{"compound": "gas-phase reaction POCl3 → POCl2 + Cl", "method": "r²SCAN-D4//PBE0-D3(BJ)", "bond strength as the dissociation enthalpy at T = 298 K [kJ mol⁻¹]": 348.4}
{"compound": "gas-phase reaction Sb(nPr)3 → Sb(nPr)2 + nPr", "method": "CCSD(T)//PBE0-D3(BJ)", "bond strength as the dissociation enthalpy at T = 298 K [kJ mol⁻¹]": 240.8}
{"compound": "gas-phase reaction BiMe2Ph → BiMe2 + Ph", "method": "PBE0-D3(BJ)", "remark": "not checked against measurements", "bond strength as the dissociation enthalpy at T = 298 K [kJ mol⁻¹]": 248.9, "reaction entropy at 298 K and 1 bar [J/(mol K)]": 176}
{"compound": "the gas-phase reaction ReCp(CO)2(PEt3) → ReCp(CO)(PEt3) + CO", "method": "r²SCAN-D4//PBE0-D3(BJ)", "remark": "not checked against measurements", "bond strength as the dissociation enthalpy at T = 298 K [kJ mol⁻¹]": 322.7}
{"compound": "the gas-phase reaction SnH2(NHMe2) → SnH2 + HNMe2", "method": "PBE0-D3(BJ)", "remark": "not checked against measurements", "bond strength as the dissociation enthalpy at T = 298 K [kJ mol⁻¹]": 106.4, "reaction entropy at 298 K and 1 bar [J/(mol K)]": 149}
{"compound": "the gas-phase reaction GeH3(nPr) → GeH3 + nPr", "method": "ωB97M(2)//PBE0-D3(BJ)", "bond strength as the dissociation enthalpy at T = 298 K [kJ mol⁻¹]": 320.1}
{"compound": "the gas-phase reaction CdMe2 → CdMe + Me", "method": "CCSD(T)//PBE0-D3(BJ)", "remark": "the same calculation in ωB97M-V missed its lab check", "bond strength as the dissociation enthalpy at T = 298 K [kJ mol⁻¹]": 263.6}
{"compound": "gas-phase reaction CoCp(CO)(N2) → CoCp(N2) + CO", "method": "PBE0-D3(BJ)", "remark": "this method missed its lab check; a ground state's spin is unsure", "bond strength as the dissociation enthalpy at T = 298 K [kJ mol⁻¹]": 117.0, "reaction entropy at 298 K and 1 bar [J/(mol K)]": 170}
{"compound": "gas-phase reaction ZrCl3(OtBu) → ZrCl3 + OtBu", "method": "CCSD(T)//PBE0-D3(BJ)", "remark": "not checked against measurements", "bond strength as the dissociation enthalpy at T = 298 K [kJ mol⁻¹]": 509.2}
{"compound": "gas-phase reaction HfF4(NH2Me) → HfF4 + MeNH2", "method": "CCSD(T)//PBE0-D3(BJ)", "remark": "not checked against measurements", "bond strength as the dissociation enthalpy at T = 298 K [kJ mol⁻¹]": 112.3}
{"compound": "gas-phase reaction Ir(dmae)3 → Ir(dmae)2 + dmae", "system": "dmae: 2-dimethylaminoethoxo", "method": "PBE0-D3(BJ)", "remark": "not checked against measurements; the functionals disagree widely", "bond strength as the dissociation enthalpy at T = 298 K [kJ mol⁻¹]": 194.5, "reaction entropy at 298 K and 1 bar [J/(mol K)]": 264}
{"compound": "gas-phase reaction SiCpMe3 → SiMe3 + Cp", "method": "CCSD(T)//PBE0-D3(BJ)", "remark": "not checked against measurements", "bond strength as the dissociation enthalpy at T = 298 K [kJ mol⁻¹]": 320.8}
{"compound": "gas-phase reaction NiCl2(CO) → NiCl2 + CO", "method": "CCSD(T)//PBE0-D3(BJ)", "remark": "a ground state's spin is unsure; the program warned about an electronic state", "bond strength as the dissociation enthalpy at T = 298 K [kJ mol⁻¹]": 67.1}
{"compound": "gas-phase reaction Sr(nacnac)2 → Sr(nacnac) + nacnac", "system": "nacnac: N,N'-dimethyl-2,4-pentanediiminato", "method": "ωB97M(2)//PBE0-D3(BJ)", "remark": "not checked against measurements", "bond strength as the dissociation enthalpy at T = 298 K [kJ mol⁻¹]": 385.0}
{"compound": "gas-phase reaction HfF3(OH) → HfF2(OH) + F", "method": "r²SCAN-D4//PBE0-D3(BJ)", "remark": "not checked against measurements", "bond strength as the dissociation enthalpy at T = 298 K [kJ mol⁻¹]": 662.0}
{"compound": "gas-phase reaction HfCl4(SMe2) → HfCl4 + Me2S", "method": "PBE0-D3(BJ)", "remark": "not checked against measurements", "bond strength as the dissociation enthalpy at T = 298 K [kJ mol⁻¹]": 76.5, "reaction entropy at 298 K and 1 bar [J/(mol K)]": 152}
{"compound": "gas-phase reaction AsMe2(CF3) → AsMe2 + CF3", "method": "CCSD(T)//PBE0-D3(BJ)", "bond strength as the dissociation enthalpy at T = 298 K [kJ mol⁻¹]": 283.6}
{"compound": "gas-phase reaction SiCl3(Me-amd) → SiCl2(Me-amd) + Cl", "system": "Me-amd: N,N'-dimethylacetamidinato", "method": "ωB97M(2)//PBE0-D3(BJ)", "bond strength as the dissociation enthalpy at T = 298 K [kJ mol⁻¹]": 454.5}
{"compound": "gas-phase reaction Cu(acac)(NMe3) → Cu(acac) + NMe3", "system": "acac: acetylacetonato", "method": "CCSD(T)//PBE0-D3(BJ)", "bond strength as the dissociation enthalpy at T = 298 K [kJ mol⁻¹]": 142.1}
{"compound": "gas-phase reaction ReF → Re + F", "method": "ωB97M-V//PBE0-D3(BJ)", "remark": "a ground state's spin is unsure", "bond strength as the dissociation enthalpy at T = 298 K [kJ mol⁻¹]": 405.9, "ΔrG (298 K, 1 bar) [kJ mol⁻¹]": 378, "ΔrG (500 K, 1 bar) [kJ mol⁻¹]": 358, "ΔrG (700 K, 1 bar) [kJ mol⁻¹]": 338}
{"compound": "the gas-phase reaction ZnEt2(PMe3) → ZnEt2 + PMe3", "method": "ωB97M-V//PBE0-D3(BJ)", "remark": "not checked against measurements", "bond strength as the dissociation enthalpy at T = 298 K [kJ mol⁻¹]": 32.6, "ΔrG (298 K, 1 bar) [kJ mol⁻¹]": -13, "ΔrG (500 K, 1 bar) [kJ mol⁻¹]": -48, "ΔrG (700 K, 1 bar) [kJ mol⁻¹]": -82}
{"compound": "gas-phase reaction BBr3(AsH3) → BBr3 + AsH3", "method": "CCSD(T)//PBE0-D3(BJ)", "bond strength as the dissociation enthalpy at T = 298 K [kJ mol⁻¹]": 12.2}
{"compound": "the gas-phase reaction Cu(nacnac)(NH3) → Cu(nacnac) + NH3", "system": "nacnac: N,N'-dimethyl-2,4-pentanediiminato", "method": "PBE0-D3(BJ)", "remark": "this method missed its lab check", "bond strength as the dissociation enthalpy at T = 298 K [kJ mol⁻¹]": 70.1, "reaction entropy at 298 K and 1 bar [J/(mol K)]": 113}
{"compound": "gas-phase reaction SnMe2F2 → SnMe2F + F", "method": "r²SCAN-D4//PBE0-D3(BJ)", "bond strength as the dissociation enthalpy at T = 298 K [kJ mol⁻¹]": 501.0}
{"compound": "gas-phase reaction SiEt(NMe2)3 → Si(NMe2)3 + Et", "method": "ωB97M(2)//PBE0-D3(BJ)", "bond strength as the dissociation enthalpy at T = 298 K [kJ mol⁻¹]": 375.3}
{"compound": "the gas-phase reaction ZnH(SMe) → ZnH + SMe", "method": "CCSD(T)//PBE0-D3(BJ)", "remark": "not checked against measurements", "bond strength as the dissociation enthalpy at T = 298 K [kJ mol⁻¹]": 336.9}
{"compound": "the gas-phase reaction YCl3(PH3) → YCl3 + PH3", "method": "ωB97M(2)//PBE0-D3(BJ)", "remark": "not checked against measurements", "bond strength as the dissociation enthalpy at T = 298 K [kJ mol⁻¹]": 83.0}
{"compound": "gas-phase reaction W(NtBu)2(NEtMe)2 → W(NtBu)2(NEtMe) + NEtMe", "method": "ωB97M(2)//PBE0-D3(BJ)", "remark": "not checked against measurements", "bond strength as the dissociation enthalpy at T = 298 K [kJ mol⁻¹]": 360.9}
{"compound": "the gas-phase reaction CoCl(CO)4 → CoCl(CO)3 + CO", "method": "r²SCAN-D4//PBE0-D3(BJ)", "remark": "this method missed its lab check; a ground state's spin is unsure", "bond strength as the dissociation enthalpy at T = 298 K [kJ mol⁻¹]": 67.6}
{"compound": "gas-phase reaction AlMe2 → AlMe + Me", "method": "r²SCAN-D4//PBE0-D3(BJ)", "remark": "not checked against measurements", "bond strength as the dissociation enthalpy at T = 298 K [kJ mol⁻¹]": 199.2}
{"compound": "the gas-phase reaction ReF6 → ReF5 + F", "method": "PBE0-D3(BJ)", "remark": "spin-orbit coupling is treated only roughly", "bond strength as the dissociation enthalpy at T = 298 K [kJ mol⁻¹]": 375.4, "reaction entropy at 298 K and 1 bar [J/(mol K)]": 150}
{"compound": "gas-phase reaction SnF4(NCMe) → SnF4 + MeCN", "system": "NCMe: acetonitrile", "method": "ωB97M-V//PBE0-D3(BJ) in PySCF", "remark": "not checked against measurements", "bond strength as the dissociation enthalpy at T = 298 K [kJ mol⁻¹]": 71.8}